DFT results

[r2SCAN+rVV10] Ta₄W [I4/m, No. 87], species: O2: energy given off on taking up O2 = 8.92 eV per molecule, mass that the first step takes up as O2 = 2.2 %
[r2SCAN meta-GGA] Fe3Ga4 [C2/m], species: O2: energy given off on taking up O2 = 6.89 eV per molecule, mass that the first step takes up as O2 = 10.8 %